Calculated properties

| Crystal | Case | Functional | Remark | Electronic energy of the S = 1/2 state relative to the S = 3/2 state [eV] |
|---|---|---|---|---|
| gaseous Co(NMe2)⁻ | quartet, anion of: (dimethylamido)cobalt | PBE0-D3(BJ)//ωB97X-D3(BJ) | the doublet is spin-contaminated, so the true gap may differ much | 0.46 |
| gaseous RhF(NH2) | name: amidofluororhodium | PBE0-D3(BJ)//ωB97X-D3(BJ) | a ground state's spin is unsure | 0.17 |
| gaseous RhClBr2⁺ | quartet, cation of: dibromochlororhodium | PBE0-D3(BJ)//ωB97X-D3(BJ) | a ground state's spin is unsure; the ion may have a lower form | 0.19 |
| gaseous Mo(CO)2(NH3)⁺ | quartet, cation of: amminedicarbonylmolybdenum | r2SCAN-D4//ωB97X-D3(BJ) | a ground state's spin is unsure | -0.01 |
| gaseous Ni(O)H | name: hydridooxonickel | B2GP-PLYP-D3(BJ)//ωB97X-D3(BJ) | a ground state's spin is unsure | 0.53 |
| gaseous Ru(O)H | name: hydridooxoruthenium | ωB97M-V//ωB97X-D3(BJ) | the doublet is spin-contaminated, so the true gap may differ much | 0.33 |
| gaseous MoF2Cl2⁻ | quartet, anion of: dichlorodifluoromolybdenum | B2GP-PLYP-D3(BJ)//ωB97X-D3(BJ) | the doublet is spin-contaminated, so the true gap may differ much | 0.54 |
| gaseous MoCl3(NH2)⁻ | quartet, anion of: amidotrichloromolybdenum | r2SCAN-D4//ωB97X-D3(BJ) | the doublet is spin-contaminated, so the true gap may differ much | 0.61 |
| gaseous WHCl2 | name: dichlorohydridotungsten | ωB97M-V//ωB97X-D3(BJ) | the doublet is spin-contaminated, so the true gap may differ much | 0.46 |
| gaseous WFCl3⁻ | quartet, anion of: trichlorofluorotungsten | r2SCAN-D4//ωB97X-D3(BJ) | the doublet is spin-contaminated, so the true gap may differ much | 0.33 |
| gaseous Co(OAc)2 | name: bis(acetato)cobalt | PBE0-D3(BJ)//ωB97X-D3(BJ) | - | 0.55 |
| gaseous Mo(OH)2⁺ | quartet, cation of: dihydroxomolybdenum | r2SCAN-D4//ωB97X-D3(BJ) | the doublet is spin-contaminated, so the true gap may differ much | 0.58 |
| gaseous Co(EtCp)⁻ | quartet, anion of: (ethylcyclopentadienyl)cobalt | B2GP-PLYP-D3(BJ)//ωB97X-D3(BJ) | the doublet is spin-contaminated, so the true gap may differ much | 0.28 |
| gaseous Co(NH2)(chd)⁻ | quartet, anion of: amido(1,3-cyclohexadiene)cobalt | PBE0-D3(BJ)//ωB97X-D3(BJ) | the doublet is spin-contaminated, so the true gap may differ much; a ground state's spin is unsure | 0.00 |
| gaseous CoH2Cl⁻ | quartet, anion of: chlorodihydridocobalt | PBE0-D3(BJ)//ωB97X-D3(BJ) | - | 0.50 |
| gaseous RhF5⁺ | quartet, cation of: rhodium pentafluoride | PBE0-D3(BJ)//ωB97X-D3(BJ) | - | 0.45 |
| gaseous Ir(OMe)⁺ | quartet, cation of: methoxoiridium | B2GP-PLYP-D3(BJ)//ωB97X-D3(BJ) | the doublet is spin-contaminated, so the true gap may differ much | 0.30 |
| gaseous MoCl2(CO)⁻ | quartet, anion of: carbonyldichloromolybdenum | PBE0-D3(BJ)//ωB97X-D3(BJ) | - | 0.24 |
| gaseous MoCpH⁺ | quartet, cation of: (cyclopentadienyl)hydridomolybdenum | ωB97M-V//ωB97X-D3(BJ) | - | 0.18 |
| gaseous NiOCl | name: chlorooxonickel | r2SCAN-D4//ωB97X-D3(BJ) | the doublet is spin-contaminated, so the true gap may differ much | 0.50 |
| gaseous Mo(MeCp)2⁺ | quartet, cation of: bis(methylcyclopentadienyl)molybdenum | B2GP-PLYP-D3(BJ)//ωB97X-D3(BJ) | the doublet is spin-contaminated, so the true gap may differ much | 0.48 |
| gaseous TiF | name: titanium monofluoride | B2GP-PLYP-D3(BJ)//ωB97X-D3(BJ) | the doublet is spin-contaminated, so the true gap may differ much | 0.41 |
| gaseous VO(OH)⁻ | quartet, anion of: hydroxooxovanadium | r2SCAN-D4//ωB97X-D3(BJ) | the doublet is spin-contaminated, so the true gap may differ much | 0.40 |
| gaseous NiOI | name: iodooxonickel | ωB97M-V//ωB97X-D3(BJ) | the doublet is spin-contaminated, so the true gap may differ much | 0.21 |
| gaseous ReO2 | name: rhenium dioxide | B2GP-PLYP-D3(BJ)//ωB97X-D3(BJ) | the doublet is spin-contaminated, so the true gap may differ much | 0.21 |
| gaseous IrF6 | name: iridium hexafluoride | ωB97M-V//ωB97X-D3(BJ) | the doublet is spin-contaminated, so the true gap may differ much | 0.53 |
| gaseous TaBr2 | name: tantalum dibromide | ωB97M-V//ωB97X-D3(BJ) | the doublet is spin-contaminated, so the true gap may differ much; a ground state's spin is unsure | 0.00 |
| gaseous NiCl(OH)⁺ | quartet, cation of: chloro(hydroxo)nickel | PBE0-D3(BJ)//ωB97X-D3(BJ) | the doublet is spin-contaminated, so the true gap may differ much | 0.30 |
| gaseous MoCl3(OEt)⁻ | quartet, anion of: trichloro(ethoxo)molybdenum | B2GP-PLYP-D3(BJ)//ωB97X-D3(BJ) | the doublet is spin-contaminated, so the true gap may differ much | 0.54 |
| gaseous W(PF3)2⁺ | quartet, cation of: bis(trifluorophosphine)tungsten | ωB97M-V//ωB97X-D3(BJ) | the doublet is spin-contaminated, so the true gap may differ much; a ground state's spin is unsure | 0.57 |
| gaseous NiO⁺ | quartet, cation of: nickel monoxide | PBE0-D3(BJ)//ωB97X-D3(BJ) | the doublet is spin-contaminated, so the true gap may differ much | 0.41 |
| gaseous MoCp(OH)⁺ | quartet, cation of: (cyclopentadienyl)(hydroxo)molybdenum | r2SCAN-D4//ωB97X-D3(BJ) | the doublet is spin-contaminated, so the true gap may differ much | 0.49 |